First-principles data

A C atom (in C4H10AlO; bonded to 3 H and Al) of reacted AlMe2(OiPr) (split into C4H10AlO (on Mo and O) and CH3 (on Mo)) on Mo(110) with one threefold-site O atom per two top-layer Mo atoms (2×1 periodicity) (adsorbate coverage of 0.89 per nm²) was studied in r2SCAN on r2SCAN+rVV10 geometries (remark: other products may be lower; the hole is probably overscreened in this small cell), where its Bader atomic charge q(C) in the core-hole final state, hole charge counted equals -1.37 e and its Bader electron gain ΔN of the adsorbate in response to core ionization (overestimates the transferred charge) equals 0.31. Within r2SCAN on r2SCAN+rVV10 geometries, a C atom (bonded to 3 H and C) of intact adsorbed EtSH on am-Al2O3 with a surface OH concentration of 7.2 per nm² (adsorbate coverage of 0.90 per nm²) (remark: one small patch, and a learned potential made the glass; the surface is metastable, as it has a lower form) is found to have a net Bader charge of the carbon atom in the ground state of 0.07 e, a Bader atomic charge q(C) in the core-hole final state, hole charge counted of -1.10 e and a Bader electron gain ΔN of the adsorbate in response to core ionization (overestimates the transferred charge) of 0.08. Within r2SCAN on r2SCAN+rVV10 geometries, a C atom (bonded to 3 H and C; C-C 1.50 Å) of intact adsorbed AlMe2(OiPr) on amorphous SiO2 with a surface Si-CH3 density of 4.1 nm⁻² (adsorbate coverage of 0.69 per nm²) (remark: one small patch, and a learned potential made the glass) is found to have a net Bader charge of the carbon atom in the ground state of -0.01 e, a Bader atomic charge q(C) in the core-hole final state, hole charge counted of -1.15 e and a Bader electron gain ΔN of the adsorbate in response to core ionization (overestimates the transferred charge) of 0.09. A C atom (in C6H5CoO; bonded to O and Co, and to Ir of the surface) of the adsorbed product of the step CoCp(CO)2 → Co(C5H5)(CO)* + CO* on Ir(111) (clean surface) (adsorbate coverage of 0.98 per nm²) was studied in r2SCAN on r2SCAN+rVV10 geometries (remark: the product may have lower forms), where its net Bader charge of the carbon atom in the ground state equals 0.84 e, its Bader atomic charge q(C) in the core-hole final state, hole charge counted equals 0.15 e and its Bader electron gain ΔN of the adsorbate in response to core ionization (overestimates the transferred charge) equals 1.05. A C atom (in C9H10O3Ru; bonded to 2 H and C, and to 3 Ru of the surface) of reacted tricarbonyl(2,3-dimethylbutadiene)ruthenium (split into C8H10O2Ru (on Ru) and CO (on Ru)) on bare Ru(0001) (coverage 0.99 per nm²) was studied in r2SCAN on r2SCAN+rVV10 geometries (remark: other products may be lower), where its net Bader charge of the carbon atom in the ground state equals -0.34 e, its Bader atomic charge q(C) in the core-hole final state, hole charge counted equals -1.16 e and its Bader electron gain ΔN of the adsorbate in response to core ionization (overestimates the transferred charge) equals 0.84. A C atom (in C13H17Hf; bonded to 3 H and Hf) of the adsorbed product of the step O-H* + Hf(MeCp)2Me(OMe) → O-Hf(MeCp)2Me* + MeOH on hydroxylated m-HfO2(-111) slab with 2.3 singly coordinated and 2.3 bridge-bonded OH groups per nm² of surface (adsorbate coverage of 0.76 per nm²) was studied in r2SCAN on r2SCAN+rVV10 geometries (remark: the product may have lower forms), where its net Bader charge of the carbon atom in the ground state equals -0.47 e, its Bader atomic charge q(C) in the core-hole final state, hole charge counted equals -1.26 e and its Bader electron gain ΔN of the adsorbate in response to core ionization (overestimates the transferred charge) equals 0.15. Within r2SCAN on r2SCAN+rVV10 geometries, a C atom (in CH3; bonded to 3 H, and to Si of the surface; one of 3 alike) of reacted GaMe3 (split into Ga (on N) and 3 × CH3 (on Si)) on clean β-Si3N4(0001) surface (adsorbate coverage of 0.67 per nm²) (remark: the surface is metastable, as it has a lower form; other products may be lower) is found to have a net Bader charge of the carbon atom in the ground state of -0.70 e, a Bader atomic charge q(C) in the core-hole final state, hole charge counted of -1.40 e and a Bader electron gain ΔN of the adsorbate in response to core ionization (overestimates the transferred charge) of 0.27. A C atom (in C9H24HfN3; bonded to 3 H and N; one of 3 alike) of the adsorbed product of the step Si-H* + Hf(NEtMe)4 → Si-Hf(NEtMe)3* + HNEtMe on Si(100)-(2×1) with two H atoms per dimer, one at each end (adsorbate coverage of 0.85 per nm²) was studied in r2SCAN on r2SCAN+rVV10 geometries (remark: the product may have lower forms), where its net Bader charge of the carbon atom in the ground state equals 0.50 e, its Bader atomic charge q(C) in the core-hole final state, hole charge counted equals -0.78 e, its Bader electron gain ΔN of the adsorbate in response to core ionization (overestimates the transferred charge) equals 0.14 and its max–min spread in initial-state C 1s chemical shifts among like atoms equals 0.26 eV. Within r2SCAN on r2SCAN+rVV10 geometries, a C atom (in C2H6Al; bonded to 3 H and Al; C-Al 1.96 Å) of reacted AlMe2Cl (split into C2H6Al (on O) and Cl (on Zn)) on hydroxylated wurtzite ZnO(0001), with 5.6 bridging OH per nm² (coverage 0.92 per nm²) (remark: the slab has an unscreened polarization field; other products may be lower) is found to have a net Bader charge of the carbon atom in the ground state of -0.71 e, a Bader atomic charge q(C) in the core-hole final state, hole charge counted of -1.35 e and a Bader electron gain ΔN of the adsorbate in response to core ionization (overestimates the transferred charge) of 0.13.